[HISS] V_O–F complex near the a-Al2O3/a-InGaZnO4 interface, 0.6 Å into the amorphous Al2O3 from interface 1 (remark: one site in one model; shallow levels aren't counted): charge state stable throughout the band gap of amorphous InGaZnO4 = 1 e